At the r²SCAN+rVV10 level, CaY₂OTe₃ in #44 shows an E_f of -2.15 eV atom⁻¹. According to r²SCAN+rVV10, a (43̄1̄1)-oriented surface of elemental sulfur (S) in #148 has a surface energy γ of 0.19 J/m^2. At the r²SCAN level, V3WN4 in P-6m2 shows a modulus of elasticity in shear of 273 GPa and an E-modulus of 656 GPa. At the MS2 level, ZrPt₃ in #166 shows an E_f of -1.07 eV atom⁻¹. In the lab, ZrPt3 (P63/mmc) shows a formation enthalpy of -552 kJ/mol (298 K). At the r²SCAN level, CaFe₂Ge₂ in #12 shows an E_f of -0.31 eV atom⁻¹. According to PBE0, α-diboron trioxide has a calculated E_gap of 9.19 eV. In experiments on it, the band gap is 9.0 eV (α, hexagonal). At the r²SCAN level, Ga7Ge2 in Pmma shows a mean atomic volume of 19.1 Å³/atom. According to r²SCAN, LuZrO₃F in #160 has a K_0 of 202 GPa. According to r²SCAN, NbVO₅ in #12 has a magnetic moment per atom of 0.00 μ_B/atom. According to r²SCAN, Li2TcI6 in P-31m has a max. atomic moment of 2.21 Bohr magnetons, a volume magnetization μ_0M of 0.00 T and a ferromagnetic stabilization energy relative to the lowest competing magnetic order of -31 meV per magnetic atom. According to PBEsol+DMFT at 600 K with a fixed double counting, paramagnetic, Mg2NiTi5N8 in C2/m has an energy gap from paramagnetic DMFT of 0.0 eV, an effective mass enhancement from dynamical mean-field theory of 2.14, a coefficient of the T-linear electronic heat capacity per formula unit in DMFT of 45.4 mJ/(mol K²), a maximum DMFT instantaneous local moment √⟨m_z²⟩ of 1.58 Bohr magnetons and a largest screened local moment along one axis from paramagnetic DMFT of 1.43 Bohr magnetons. At the r²SCAN+rVV10 level, SnVO₃F in #62 shows an E_f of -2.25 eV atom⁻¹. According to r²SCAN, Pa₂Se₃ in #62 has an E_f of -1.59 eV atom⁻¹. According to r²SCAN, a (104)-oriented surface of Cr₄CoAl₃ in #123 has a surface energy γ of 2.16 J/m^2. According to r²SCAN, a (100)-oriented surface of B1 lithium fluoride has an ionization potential of 8.08 eV. In the lab, LiF (Fm-3m) shows an ionisation energy of 12.3 eV (approximate; called work function, vacuum level to valence band top). According to r²SCAN, GaTiN in #59 has a mean atomic volume of 12.5 Å³/atom. At the r²SCAN level, ordered Zr₀.₅Ti₁.₅Mn₃Co in #156 shows an E_f of -0.18 eV atom⁻¹. According to r²SCAN+rVV10, Cd₃TeSe₂ in #44 has a mean atomic volume of 30.3 Å³/atom. According to r²SCAN, InAlO3 in C2/m has a calculated minimum direct energy gap of 3.36 eV. At the r²SCAN level, Mn₂CoSi₃ in #19 shows a density of 6.17 g/cm3, an energy relative to competing phases of 47 meV/atom, an atomization energy per atom of 4.54 eV atom⁻¹ and a DOS at the Fermi level of 0.43 per eV per atom. At the r²SCAN level, AgCuPdO₂ in #2 shows an E_f of -0.48 eV atom⁻¹. At the r²SCAN level, LiNbO3-type manganese metatitanate shows a K_0 of 173 GPa. Experimentally, it has a bulk modulus of 158 GPa (LiNbO3 type, MnTiO3 II). At the r²SCAN+U level, CoHfO₃ in #62 shows a K_0 of 186 GPa. According to r²SCAN+rVV10, TlFeTe2 in C2/m has an E_f of -0.19 eV atom⁻¹.